Simulation summary

With PET-MAD-S 1.6 (machine-learned potential), we obtain for ThCs2I6 in Fm-3m (remark: without LO-TO splitting) a top zone-centre optical mode of 143 cm-1.

With PBEsol, we obtain for Zr8N3O2 in C2/m (remark: without LO-TO splitting) a top zone-centre optical mode of 561 cm-1.

Calculations on RuMoNb3 in Cmcm with PET-OMat-S (machine-learned potential) (remark: without LO-TO splitting) yield a top zone-centre optical mode of 256 cm-1.

Calculations on Ca5RhPd4 in P4/mmm with PBEsol (remark: without LO-TO splitting) yield a top zone-centre optical mode of 262 cm-1.

With MACE-MPA-0 (machine-learned potential), we obtain for ZnAgPtSc in F-43m (remark: without LO-TO splitting) a top zone-centre optical mode of 202 cm-1.

With PET-MAD-S 1.6+D3(BJ) (machine-learned potential), we obtain for GaIn7Se8 in R3m (remark: without LO-TO splitting) a top zone-centre optical mode of 256 cm-1.

Calculations on PdCoTiZr in P4mm with PBEsol (remark: without LO-TO splitting) yield a top zone-centre optical mode of 264 cm-1.

With PBEsol, we obtain for BiAuPd4Mg2 in R-3m (remark: without LO-TO splitting) a top zone-centre optical mode of 239 cm-1.

Calculations on Ta8Au in I4/mmm with EAM (force field) (remark: without LO-TO splitting) yield a top zone-centre optical mode of 155 cm-1.

With PET-OMAD-S (machine-learned potential), we obtain for Sn4Ir in P4/nbm (remark: without LO-TO splitting) a top zone-centre optical mode of 158 cm-1.

Calculations on PtMgO3 in R3c with MACE-MPA-0 (machine-learned potential) (remark: without LO-TO splitting) yield a top zone-centre optical mode of 588 cm-1.

With PBEsol, we obtain for La3Rh2CuIn3 in P-62m (remark: without LO-TO splitting) a top zone-centre optical mode of 174 cm-1.

With PBEsol, we obtain for Cd2Zn2S3Se in R3m (remark: without LO-TO splitting) a top zone-centre optical mode of 326 cm-1.

With PBEsol, we obtain for In4La3Mg2 in C2/m (remark: without LO-TO splitting) a top zone-centre optical mode of 257 cm-1.

Calculations on AlBaLiF6 in P312 with PET-MAD-S 1.6 (machine-learned potential) (remark: without LO-TO splitting) yield a top zone-centre optical mode of 584 cm-1.

With MACE-MPA-0 (machine-learned potential), we obtain for Ni2YGe in P6_3/mmc (remark: without LO-TO splitting) a top zone-centre optical mode of 241 cm-1.

With PBEsol, we obtain for Al2GaV5 in I4/mmm (remark: without LO-TO splitting) a top zone-centre optical mode of 424 cm-1.

With MACE-MPA-0 (machine-learned potential), we obtain for Ba4AsP in P4/mmm (remark: without LO-TO splitting) a top zone-centre optical mode of 157 cm-1.

Calculations on Co3Mn in P-6m2 with MEAM (force field) (remark: without LO-TO splitting) yield a top zone-centre optical mode of 265 cm-1.

Calculations on MgSi2O5 in Cmcm with rigid-ion Morse (force field) (remark: doubtful: it relaxed to a cell whose proportions differ from the given one's by over 8%; without LO-TO splitting) yield a top zone-centre optical mode of 924 cm-1.

With SevenNet-l3i5 (machine-learned potential), we obtain for Zr3O2 in R-3c (remark: without LO-TO splitting) a top zone-centre optical mode of 500 cm-1.

With r2SCAN, we obtain for CrCo2 in Cmcm (remark: without LO-TO splitting) a top zone-centre optical mode of 315 cm-1.

Calculations on Ti5Ru4Rh in P4/mmm with PET-OMAD-S (machine-learned potential) (remark: without LO-TO splitting) yield a top zone-centre optical mode of 367 cm-1.

Calculations on MgCd4O5 in I4/m with PBEsol (remark: without LO-TO splitting) yield a top zone-centre optical mode of 421 cm-1.

Calculations on GaSc5Te4 in I4/m with MACE-MPA-0 (machine-learned potential) (remark: without LO-TO splitting) yield a top zone-centre optical mode of 201 cm-1.

With PBEsol, we obtain for TaTi2 in P6/mmm (remark: without LO-TO splitting) a top zone-centre optical mode of 225 cm-1.

Calculations on HfNb3CN2 in Imm2 with MACE-MPA-0 (machine-learned potential) (remark: without LO-TO splitting) yield a top zone-centre optical mode of 558 cm-1.

Calculations on GaIn2Te2Se in Imm2 with PET-OMAD-S (machine-learned potential) (remark: without LO-TO splitting) yield a top zone-centre optical mode of 142 cm-1.

With PBEsol, we obtain for Sc3AgAl3Ge2 in P-62m (remark: without LO-TO splitting) a top zone-centre optical mode of 334 cm-1.

With PET-MAD-S 1.6 (machine-learned potential), we obtain for ZnRh2Ta in I4/mmm (remark: without LO-TO splitting) a top zone-centre optical mode of 203 cm-1.

Calculations on RhMg2Si in P6_3/mmc with MACE-MPA-0 (machine-learned potential) (remark: without LO-TO splitting) yield a top zone-centre optical mode of 320 cm-1.

With PET-OMat-S (machine-learned potential), we obtain for Co8Ta in I4/mmm (remark: without LO-TO splitting) a top zone-centre optical mode of 256 cm-1.